First-principles data

DFT-HSE06 run on Ge dangling bond back-bonded to three Ge atoms near the HfO₂/Ge(001) interface, 0.7 Å into the Ge from interface 2, the lower (001) face of Ge against HfO2, total charge +1, reaction: Ge-H + H on an anion → bare Ge + H2 (remark: one path at one site in one model; the H2 is bound to the site; not checked against measurements) finished: E(initial) w.r.t. isolated neutral DB + gas-phase H₂ + hole at E_VBM(Ge) = -2.19 eV
DFT-HSE06 run on Ge dangling bond back-bonded to three Ge atoms near the SiO₂/Ge(001) interface, 0.7 Å into the Ge from interface 1, total charge +1, reaction: Ge-H + H on an anion → bare Ge + H2 (remark: one path at one site in one model; the reactants have a lower arrangement; not checked against measurements) finished: E(initial) w.r.t. isolated neutral DB + gas-phase H₂ + hole at E_VBM(Ge) = 0.08 eV
DFT-r2SCAN run on a Ge dangling bond (backed by three Ge) near the interface of Al2O3 on Ge(001), 0.6 Å into the Ge from interface 2, the lower (001) face of Ge against Al2O3, total charge +1, reaction: Ge-H + H on an anion → bare Ge + H2 (remark: one path at one site in one model; the reactants have a lower arrangement; a lower spin state wasn't relaxed; not checked against measurements) finished: E(initial) w.r.t. isolated neutral DB + gas-phase H₂ + hole at E_VBM(Ge) = -1.37 eV